Simulation summary

At the r2SCAN level, FePt5Ag2 (space group I4/mmm) shows a K_0 of 198 GPa.
According to r2SCAN, TaFeRh2 (space group P4/mmm) has a K_0 of 243 GPa.
At the r2SCAN level, ThV2Al20 (space group Fd-3m) shows a K_0 of 103 GPa.
At the r2SCAN+rVV10 level, Y3NiTe (space group C2/m) shows a K_0 of 60 GPa.
According to r2SCAN, GdCrB4 (space group Pbam) has a K_0 of 199 GPa.
According to r2SCAN, V5Ge3B (space group P63/mcm) has a K_0 of 137 GPa.
According to r2SCAN, Sr(IO3)2 (space group P-1) has a K_0 of 38 GPa.
According to r2SCAN, BaCu4Ga6 (space group P-6m2) has a K_0 of 81 GPa.